| crystal | space group | functional | result |
|---|---|---|---|
| ordered K0.25Cs0.75I | Cmmm | DFT (PBEsol) | ρ 3.718 g/cm3; nearest-neighbor distance averaged over all atoms 3.690 angstrom; cell parameter a 10.62 angstrom; b 15.00 angstrom; cell parameter along the c axis 5.302 angstrom; average distance from the Cs site to its 6 nearest neighbors 3.793 angstrom |
| CaSnS2 | R-3m | r2SCAN meta-GGA | ρ 3.807 g/cm3; nearest-neighbor distance averaged over all atoms 2.878 angstrom |
| Ca2AuO2I | R-3m | r2SCAN meta-GGA | ρ 5.590 g/cm3; nearest-neighbor distance averaged over all atoms 2.326 angstrom; cell parameter a 3.884 angstrom; cell parameter along the c axis 29.74 angstrom; average distance from the Ca site to its 3 nearest neighbors 2.299 angstrom |
| Ni5Bi3In4 | P3m1 | r2SCAN meta-GGA | ρ 9.327 g/cm3; nearest-neighbor distance averaged over all atoms 2.638 angstrom; cell parameter a 4.206 angstrom; cell parameter along the c axis 16.04 angstrom; average distance from the Bi site to its 14 nearest neighbors 3.542 angstrom |
| La3RhAl3Sn2 | P-62m | r2SCAN meta-GGA | ρ 6.245 g/cm3; nearest-neighbor distance averaged over all atoms 2.897 angstrom; cell parameter a 7.526 angstrom; cell parameter along the c axis 4.542 angstrom; average distance from the Al site to its 6 nearest neighbors 2.869 angstrom |
| Ga2CO | R-3m | r2SCAN meta-GGA | ρ 6.298 g/cm3; nearest-neighbor distance averaged over all atoms 2.033 angstrom; cell parameter a 3.160 angstrom; cell parameter along the c axis 30.64 angstrom; mean radius of the first coordination shell around the gallium site 2.098 angstrom |
| NbMn2Ga | Fm-3m | r2SCAN meta-GGA | ρ 7.557 g/cm3; nearest-neighbor distance averaged over all atoms 2.689 angstrom; cell parameter a 6.210 angstrom; average distance from the Nb site to its 8 nearest neighbors 2.689 angstrom |
| InGaAlN3 | I4mm | r2SCAN meta-GGA | ρ 6.437 g/cm3; nearest-neighbor distance averaged over all atoms 1.999 angstrom; cell parameter a 2.942 angstrom; cell parameter along the c axis 15.12 angstrom; average distance from the N site to its 5 nearest neighbors 2.118 angstrom |